Q: What does DD-PBE0 + transition-state theory with r2SCAN prefactors give for interstitial H in amorphous InGaZnO4 (cooled at 3 K/ps) (168-atom sample no. 5) (remark: a learned potential made the glass; the activation energy is too high, to judge by measurements)?
A: The activation energy of the defect's diffusivity (charge +1, 100 to 400 °C) is 1.02 eV and the log10 of the diffusivity's Arrhenius prefactor in cm²/s (charge +1, 100 to 400 °C) is -1.7.